Experiment gives P (P-1) a band gap of 1.9 eV (fibrous red phosphorus). With DD-r2SCANH, we obtain for white P [P-1] a computed band gap of 4.37 eV.